Calculated properties

Formula  Space group  Method  Elastic shear modulus [GPa]  Modulus of elasticity in tension [GPa]  experiment
Zr10C5As6  R-3m  r²SCAN  95  238  -
LiNi4CrO6  C2/m  r2SCAN+U+rVV10  109  277  -
La4MgNi  F-43m  r²SCAN  15  40  -
Pt2ZrAl  P63/mmc  GGA-PBEsol  71  190  -
Mg8ScZr7N16  P-42m  r²SCAN  132  323  -
KCuZnTiSe3S  P1  r²SCAN  9  24  -
Ti3Ge2Si  Pnma  r²SCAN  87  217  -
In2SeS2  R3m  r²SCAN  14  36  -
Lu2Te3  C2/m  r2SCAN+D4  17  42  -
HP-(VO)2P2O7  -  r2SCAN+U  66  152  -
Bi2Pt2AuTe4  P-3m1  r2SCAN+D4  30  77  -
K3CuS2  I4132  r²SCAN  8  21  -
Na3Li(C2O4)2  P1  r2SCAN+rVV10  21  52  -
Zr7Te6  Immm  r2SCAN+rVV10  53  135  -
Ga5Al3GeO14  P1  GGA-PBEsol  106  273  -
(CO2)(SO2F2)  P-42_1m  r2SCAN+rVV10  7  17  -
Bi2O2Se  I4/mmm  r²SCAN  27  74  Young's modulus 59.9 GPa
YNiWO6  Pna2_1  r2SCAN+U  90  230  -
Ta8Mo4AsS23  Cm  r²SCAN  26  64  -
LiMgInTeO6  R3  r²SCAN  82  207  -
LaMoO4Cl  Pc  r²SCAN  32  83  -
Pb2Ru2O7  Fd-3m  r²SCAN  82  207  -
TaPt3  Pm-3m  GGA-PBEsol  77  213  -
Cu2Ge2Se3  I2_13  r2SCAN+rVV10  13  36  -